Simulation summary

| formula | symmetry | case | theory | result |
|---|---|---|---|---|
| trigonal In$_3$Ni$_2$ | #164 | +2% isotropic strain within the (0001) plane | DFT (PBE) | lowest zone-center optical phonon frequency (negative if imaginary) 96.07 1/cm |
| orthorhombic GeSiO$_4$ | #65 | uniaxially strained by +1% along [001] | DFT (PBEsol) | lowest zone-center optical phonon frequency (negative if imaginary) 178.3 1/cm |
| cubic SnTiBa$_2$O$_6$ | #225 | - | DFT-LDA | lowest zone-center optical phonon frequency (negative if imaginary) 129.3 1/cm; ⟨ε$_∞$⟩ 5.274; polarization-averaged long-wavelength refractive index 2.296; Δn (n$_e$ − n$_o$) 0.000 |
| indium monotelluride | - | free-standing 2D crystal | DFT (PBE) | lowest zone-center optical phonon frequency (negative if imaginary) 31.10 1/cm |
| tetragonal Pd$_2$BaP$_2$ | #123 | at p = 2 GPa | CHGNet 0.3.0 (machine-learned potential) | lowest zone-center optical phonon frequency (negative if imaginary) -95.16 1/cm |
| trigonal GeVCSn | #156 | - | PET-OMat-S (machine-learned potential) | lowest zone-center optical phonon frequency (negative if imaginary) 49.31 1/cm |
| orthorhombic TiZrLa$_2$O$_7$ | #36 | - | MACE-MPA-0 (machine-learned potential) | lowest zone-center optical phonon frequency (negative if imaginary) 43.55 1/cm |
| half-Heusler titanium nickel tin | #216 | +2.25% isotropic strain within the (001) plane | DFT (PBE) | lowest zone-center optical phonon frequency (negative if imaginary) 195.6 1/cm |
| rhombohedral zinc germanium nitride | #160 | uniaxially strained by -2% along [0001] | PET-OMAD-S+D3(BJ) (machine-learned potential) | lowest zone-center optical phonon frequency (negative if imaginary) 116.3 1/cm |
| tetragonal Pb₂CuWO₆ | I4/m | - | PET-OMat-S (machine-learned potential) | lowest zone-center optical phonon frequency (negative if imaginary) -75.66 1/cm |
| Al4PAs2Sb | Pmm2 | - | GFN1-xTB (tight binding) | lowest zone-center optical phonon frequency (negative if imaginary) -30.01 1/cm |
| orthorhombic Mo$_2$NbTa | #47 | - | DFT (PBE) | lowest zone-center optical phonon frequency (negative if imaginary) 151.3 1/cm |
| Li2ZrF6 | P-31m | - | DFT (PBEsol) | lowest zone-center optical phonon frequency (negative if imaginary) 161.8 1/cm; ⟨ε$_∞$⟩ 2.366; polarization-averaged long-wavelength refractive index 1.538; Δn (n$_e$ − n$_o$) 0.011 |
| TiNb2CN2 | P-3m1 | - | MACE-MPA-0 (machine-learned potential) | lowest zone-center optical phonon frequency (negative if imaginary) 71.36 1/cm |
| tetragonal PtCoFe$_6$ | #123 | - | PET-OMat-S (machine-learned potential) | lowest zone-center optical phonon frequency (negative if imaginary) 118.8 1/cm |
| ZrHf$_2$S$_2$Se$_4$ | - | free-standing 2D crystal, uniaxially strained in-plane by +2.25%, normal to a shortest lattice vector | DFT (PBEsol) | lowest zone-center optical phonon frequency (negative if imaginary) 49.70 1/cm |